First-principles data

| formula | symmetry | case | theory | remark | result |
|---|---|---|---|---|---|
| pyrite-type ZnSe2 | Pa-3 | I substituting for Se, 1 in 16 | PW91 | - | net spin moment of the cell 1 μB; largest spin moment on one atom 0.472 μB |
| calcium cobalt phosphide CaCo₂P₂ | No. 139 | neutral V(Ca), 25-atom cell | PBE | doubtful | net spin moment of the cell 5.329 μB |
| indium gallium arsenide InGaAs₂ | No. 156 | Sn(As) (next to 1 Ga and 3 In), 1 in 18 | LDA | doubtful | net spin moment of the cell 0.499 μB; largest spin moment on one atom 0.079 μB |
| Ti3VO8 | Cmmm | Sc substituting for Ti (site 1 of 2), 1 in 6 | vdW-DF-cx | - | net spin moment of the cell 0.995 μB; largest spin moment on one atom 0.540 μB |
| lithium magnesium vanadium oxide LiMgVO₄ | No. 63 | neutral Vac(Li), 28-atom cell | PBE | doubtful: the moment doesn't fit the electron count, so bands are partly filled on this k-mesh | net spin moment of the cell 0.813 μB; largest spin moment on one atom 0.113 μB |
| Ge₂SiN₄ | No. 122 | Sb(Ge), 1 in 8 | MS2 | - | net spin moment of the cell 0.926 μB; largest spin moment on one atom 0.163 μB |
| gold chromium oxide AuCrO₂ | No. 166 | neutral Cr(Au), 28-atom cell | r2SCAN | - | net spin moment of the cell 26 μB; largest spin moment on one atom 3.982 μB |
| Cd₃Hg₃S₂Se₄ | No. 156 | Sb(Se) (site 2 of 4), 8.33% Sb | LDA | doubtful: the moment doesn't fit the electron count, so bands are partly filled on this k-mesh | net spin moment of the cell 0.535 μB; largest spin moment on one atom 0.173 μB |
| Cs₃Rb₃Cl₃IBr₂ | No. 35 | neutral V(Cl) (next to 2 Br, 4 Cl, 4 Cs and 4 Rb), 36-atom cell | r2SCAN | - | net spin moment of the cell 1 μB; largest spin moment on one atom 0.020 μB |
| cubic KTaO₃ | - | neutral V(O), 40-atom cell | PBE | doubtful | net spin moment of the cell 0.367 μB; largest spin moment on one atom 0.016 μB |
| TiSiC₂ | No. 156 | neutral V(C) (next to 3 Si and 1 Ti), under -1.5% of biaxial strain in the (0001) plane (on the ordered crystal's own axes), 32-atom cell | AM05 | doubtful | net spin moment of the cell 0.297 μB; largest spin moment on one atom 0.034 μB |
| aluminum hydride AlH₃ | No. 58 | Ge(Al) (site 2 of 2), 8.33% Ge | AM05 | doubtful | net spin moment of the cell 0.275 μB; largest spin moment on one atom 0.050 μB |